When ordered Si2Ge0.5Sn0.5C (P3m1) is calculated with PET-MAD-S 1.6 (machine-learned potential), the K_0 is 106 GPa.
We ran GGA-PBEsol on InGa3C3 (P-6m2) and found that its K_0 is 130 GPa.
When La3ScGe3 (P-6m2) is calculated with r2SCAN meta-GGA, the K_0 is 59 GPa.
We ran MACE-MPA-0+D3(BJ) (machine-learned potential) on ordered Hf0.5Zr0.125Ti0.375S2 (P-3m1) and found that its K_0 is 40 GPa.